Simulation summary

InGaZnO4 (amorphous), O atom (bonded to 1 In, 1 Ga and 1 Zn; to 1 In, 1 Ga and 2 Zn without the defect; 3.19 Å from the defect) at an O vacancy holding one H (charge -1; as H on metal; the missing O was bonded to 1 Ga and 2 Zn; nearest metals Ga at 1.7 Å, Zn at 1.9 Å, Zn at 2.1 Å, Ga at 3.2 Å and Ga at 3.6 Å) / r²SCAN (remark: not checked against measurements; a learned potential made the glass; it may ionize in a larger cell; metals trap two of the electrons, and in HSE06 such forms are almost never as stable as charge +1; without the cell's charged background, about 0.2 eV higher per unit of positive charge; with the core hole its sign may differ) / O 1s XPS binding energy shift (initial-state approximation) referenced to the mean of all O sites in the defect-free film: -0.44 eV / O 1s BE shift (initial state only, same atom, defective minus pristine): -0.22 eV